CHC(O)CHCO* + O* → CC(O)CHCO* + OH* on Ru(101̄1) by RPBE//rev-vdW-DF2 -> activation barrier from the separately adsorbed reactants 1.62 eV
CH₂CH(CH₂)O* + O* → CH₂CH(CH)O* + OH* on Ir(211) by r²SCAN+rVV10//rev-vdW-DF2 (remark: the same calculation in rev-vdW-DF2 missed its lab check) -> activation barrier from the separately adsorbed reactants 1.73 eV
the reaction Ti(NH)I4* + H* → Ti(NH)I3* + HI* on N/Ti-terminated TiN(100) by optB88-vdW//rev-vdW-DF2 (remark: the same calculation in rev-vdW-DF2 missed its lab check; the barrier may be too low, as DFT didn't follow the whole path) -> activation barrier from the separately adsorbed reactants 1.30 eV
reaction Rh(acac)(cod)* + O* → Rh(CH3C(O)CHC(CH2)O)(cod)* + OH* on Rh(211), acac: acetylacetonate, cod: 1,5-cyclooctadiene by rev-vdW-DF2 (remark: this method missed its lab check) -> activation barrier from the separately adsorbed reactants 0.97 eV
Al(C₂H₅)₃F(ads) + TiF₃(ads) → Al(C₂H₅)₂F(ads) + Ti(C₂H₅)F₃(ads) on Al-terminated γ-TiAl(110) by r²SCAN+rVV10//rev-vdW-DF2 (remark: the same calculation in rev-vdW-DF2 missed its lab check; the energy of spin polarization is rev-vdW-DF2's; a lower minimum lies just before the saddle; the slab's lower magnetic state isn't used) -> activation barrier from the separately adsorbed reactants 0.54 eV
reaction MoCp2Cl2* + Si(CH3)3* → MoCp2Cl* + SiCl(CH3)3* on Mo(110) by optB88-vdW//rev-vdW-DF2 (remark: the same calculation in rev-vdW-DF2 missed its lab check; the barrier may be far too high, as the path may not begin at the reactant's lowest pose) -> activation barrier from the separately adsorbed reactants 2.76 eV
the reaction CH2CCH* + O* → CHCCH* + OH* on W(110) by RPBE//rev-vdW-DF2 -> activation barrier from the separately adsorbed reactants 1.86 eV
surface reaction NH₃(ads) + F(ads) → NH₂(ads) + HF(ads) on Al/Co-terminated CoAl(110) by r²SCAN+rVV10//rev-vdW-DF2 (remark: the same calculation in rev-vdW-DF2 missed its lab check; a lower minimum lies just before the saddle; the slab's lower magnetic state isn't used) -> activation barrier from the separately adsorbed reactants 1.32 eV
reaction Co(tmeda)Cl2* + SiH3* → Co(tmeda)Cl* + SiH3Cl* on Co/Si-terminated CoSi(100), tmeda: tetramethylethylenediamine by optB88-vdW//rev-vdW-DF2 (remark: the same calculation in rev-vdW-DF2 missed its lab check; the barrier may be far too high, as the path may not begin at the reactant's lowest pose) -> activation barrier from the separately adsorbed reactants 0.52 eV
formation of SiH₃SiH₂SiH₂* and HCl* from Si₃H₈* and Cl* on the Si-terminated (011) facet of IrSi (unit cell with b < a < c) by optB88-vdW//rev-vdW-DF2 (remark: the same calculation in rev-vdW-DF2 missed its lab check; only an estimate, as no saddle converged; further bonds break past the saddle) -> activation barrier from the separately adsorbed reactants 0.56 eV
dehydrogenation of CH₃OH* to CH₃O* by adsorbed N,N'-dimethylacetamidinate to form the adsorbed amidine on Ni(111), HMe-amd: N,N'-dimethylacetamidine, Me-amd: N,N'-dimethylacetamidinate by rev-vdW-DF2 (remark: this method missed its lab check) -> activation barrier from the separately adsorbed reactants 0.20 eV
cyclo[CCHCH₂CHCHCHCHCH]* + O* → cyclo[CCCH₂CHCHCHCHCH]* + OH* on Cu(111) by optB88-vdW//rev-vdW-DF2 (remark: the same calculation in rev-vdW-DF2 missed its lab check) -> activation barrier from the separately adsorbed reactants 0.79 eV
the reaction MoOCl4* + Si* → MoOCl3* + SiCl* on Si-terminated hexagonal MoSi2(10-11) by rev-vdW-DF2 (remark: this method missed its lab check) -> activation barrier from the separately adsorbed reactants 0.71 eV
reaction Al(CH₃)₃* + TaBr₅* → Al(CH₃)₃Br* + TaBr₄* on the Al-terminated Al₃Ta(110) surface by RPBE//rev-vdW-DF2 (remark: close to its periodic image, so may depend on the cell's size; only an estimate, as no saddle converged; further bonds break past the saddle) -> activation barrier from the separately adsorbed reactants 1.01 eV
reaction NbCp2* + H* → Nb(Cp)* + CpH* on Si-terminated NbSi2(10-12) by RPBE//rev-vdW-DF2 (remark: a lower path, on which other bonds change too, may exist; the barrier may be far too high, as the path may not begin at the reactant's lowest pose; only an estimate, as no saddle converged) -> activation barrier from the separately adsorbed reactants 1.17 eV
the reaction AlH(CH3)2* + ScCl3* → AlH(CH3)2Cl* + ScCl2* on Al/Sc-terminated Al3Sc(111) by rev-vdW-DF2 (remark: this method missed its lab check; the saddle has no imaginary mode on a rigid slab) -> activation barrier from the separately adsorbed reactants 1.17 eV